Calculations on a Ga atom (with a share of the trapped electrons; neighbours O at 1.86, 1.88 and 1.97 Å; nearest metal Zn at 2.32 Å; 2.62 Å from the defect) at an O vacancy holding one H (charge -1; as H on metal; the missing O was bonded to 1 Ga and 2 Zn; nearest metals Zn at 1.9 Å, Ga at 2.0 Å, Zn at 2.1 Å, Ga at 2.6 Å and Zn at 2.9 Å) in InGaZnO4 in the amorphous state with LAK on r2SCAN geometries (remark: such values missed their lab check; a learned potential made the glass; metals trap two of the electrons, and in HSE06 such forms are almost never as stable as charge +1; includes a lasting rearrangement of the glass) yield a quadrupole coupling C_Q of ⁷¹Ga of -26.4 MHz and a field-gradient asymmetry η of 0.81.